Simulation summary

DD-PBE0 on HSE06 geometries predicts that N<sub>O</sub>–H<sub>i</sub> in A-La<sub>2</sub>O<sub>3</sub> (charge -1, spin 1/2, on the O site with 6 La at a mean 2.73 Å, about C3v symmetry, nucleus: La with 7 O at 2.33 to 2.75 Å, 5.87 Å from the atom with the most spin, mean of 3 alike) (remark: hardly checked against measurements for such a metal; this charge is never the stable one; the orbital term is left out, and may be large; the isotropic part lacks core polarization) has an isotropic ¹³⁹La hyperfine coupling a of 12.4 MHz and an axial ¹³⁹La hyperfine coupling b (A∥ = a + 2b) of -0.25 MHz.